loss of one H atom from adsorbed HCHO to the Rh(111) surface, leaving HCO* and H*, at a CH$_{2}$CHCH$_{2}$ precoverage of 3.0 per nm², cell cross-section 1.01 nm^2
functional: RPBE//rev-vdW-DF2
activation barrier from the adsorbed reactant: 0.12 eV
reverse activation barrier from the separately adsorbed products: 0.63 eV
energy of the transition state less that on the clean surface, both relative to the gas: 0.29 eV

splitting of CH$_{3}$NCH* into CH$_{3}$N* and CH* on the NiAl(100) surface with aluminum as the outermost layer
functional: optB88-vdW//rev-vdW-DF2
remark: the same calculation in rev-vdW-DF2 missed its lab check
activation barrier from the adsorbed reactant: 1.12 eV

the reaction Pt(Cp)* → Pt* + (Cp)* on Pt(111)
functional: rev-vdW-DF2
remark: this method missed its lab check
activation barrier from the adsorbed reactant: 0.50 eV

reaction Cu(iPr-amd)* → Cu* + iPr-amd* on Al/Cu-terminated θ-CuAl2(101), iPr-amd: N,N'-diisopropylacetamidinate
functional: rev-vdW-DF2
remark: this method missed its lab check; the saddle has no imaginary mode on a rigid slab
activation barrier from the adsorbed reactant: 0.48 eV
energy of the transition state relative to the gas-phase reactant: -3.99 eV

Mo$_{3}$Si(110) surface reaction MoF$_{5}$* → MoF$_{4}$* + F* (Si-terminated slab, 17.7 at./nm² of preadsorbed Si), cell cross-section 1.35 nm^2
functional: optB88-vdW//rev-vdW-DF2
remark: the same calculation in rev-vdW-DF2 missed its lab check on clean surfaces' barriers; the surface itself rearranges; the barrier may be too high, as the path starts above the reactants' lowest state; the search may have missed a lower arrangement of the layer; the barrier may be too low, as DFT didn't follow the whole path
activation barrier from the adsorbed reactant: 0.36 eV
reverse activation barrier from the separately adsorbed products: 0.88 eV

N$_{2}$O(a) → NO(a) + N(a) on the Ru(0001) surface with a preadsorbed chlorine density of 5.9 atoms/nm², cell cross-section 1.02 nm^2
functional: optB88-vdW//rev-vdW-DF2
remark: the same calculation in rev-vdW-DF2 missed its lab check on clean surfaces' barriers
activation barrier from the adsorbed reactant: 0.16 eV
reverse activation barrier from the separately adsorbed products: 2.11 eV
energy of the transition state relative to the gas-phase reactant: -0.62 eV
energy of the transition state less that on the clean surface, both relative to the gas: 0.53 eV

reaction Ru(C6H6)(chd)* → Ru(cyclo[CCHCHCHCHCH])(chd)* + H* on Al-terminated RuAl(100) precovered with 16.1 H per nm², 1.61 nm² cell, chd: 1,3-cyclohexadiene
functional: optB88-vdW//rev-vdW-DF2
remark: the same calculation in rev-vdW-DF2 missed its lab check on clean surfaces' barriers; the barrier may be too high, as the path starts above the reactants' lowest state
activation barrier from the adsorbed reactant: 1.26 eV

the reaction Ti(CH3)2Cp2* → Ti(CH3)2(Cp)* + (Cp)* on Si/Ti-terminated Ti5Si3(0001)
functional: RPBE//rev-vdW-DF2
remark: the program warned about an electronic state; the path may rise further; only an estimate, as no saddle converged
activation barrier from the adsorbed reactant: 0.44 eV
energy of the transition state relative to the gas-phase reactant: 0.30 eV

reaction AlH(dmap)* → AlH* + dmap* on Al/Cu-terminated η2-CuAl(001) (axes b < c < a), dmap: 1-dimethylamino-2-propoxide
functional: optB88-vdW//rev-vdW-DF2
remark: the same calculation in rev-vdW-DF2 missed its lab check
activation barrier from the adsorbed reactant: 1.16 eV

the reaction H2* → 2 H* on Al-terminated Al3Ta(110) precovered with 2.9 I per nm², 1.4 nm² cell
functional: optB88-vdW//rev-vdW-DF2
remark: the same calculation in rev-vdW-DF2 missed its lab check on clean surfaces' barriers; the saddle is mainly another motion than the bond's breaking
activation barrier from the adsorbed reactant: 0.74 eV
reverse activation barrier from the separately adsorbed products: 1.17 eV
energy of the transition state relative to the gas-phase reactant: 0.66 eV

dissociation of MoN(PF$_{3}$)$_{2}$* into MoN(PF$_{3}$)* and PF$_{3}$* on Mo/N-terminated β-Mo$_{2}$N(001)
functional: r²SCAN+rVV10//rev-vdW-DF2
remark: the same calculation in rev-vdW-DF2 missed its lab check; the barrier may be too low, as DFT didn't follow the whole path; an earlier saddle may be higher
activation barrier from the adsorbed reactant: 1.00 eV

decomposition of adsorbed SiHI to adsorbed SiH and adsorbed I on silicon-terminated HfSi(210) (indexed with b < c < a)
functional: RPBE//rev-vdW-DF2
activation barrier from the adsorbed reactant: 0.13 eV